Computed values

V_N near the Si₃N₄/Al₀.₂₅Ga₀.₇₅N interface on the polar faces of Al₀.₂₅Ga₀.₇₅N, 2.3 Å deep in a-Si₃N₄ on N-face Al₀.₂₅Ga₀.₇₅N (0001̄), interface 2, 3 Si neighbours
functional: HISS
remark: one site in one model; one charge is only metastable; the defect moves or rebonds away from this site; not converged with the cell's size; the same calculation in HSE06 missed its lab check
transition level above valence band of Al0.25Ga0.75N (-1/-2): 6.19 eV

interstitial H near the interface of Al2O3 on Al0.25Ga0.75N(0001), 1.2 Å into the amorphous Al2O3 from interface 1, the Ga face, (0001), of Al0.25Ga0.75N against Al2O3, bonded to 1 O at charge +1, bonded to 1 Al at charge -1
functional: DFT-HSE06
remark: one site in one model; a metastable level; the H stays a proton, with its electrons on the stack's own atoms; its depth differs with its charge; this method missed its lab check
transition level above valence band of Al0.25Ga0.75N (0/-1): 2.85 eV
transition level below conduction band of Al0.25Ga0.75N (0/-1): 0.86 eV
transition level above valence band of amorphous Al2O3 (0/-1): 3.17 eV
transition level below conduction band of amorphous Al2O3 (0/-1): 2.27 eV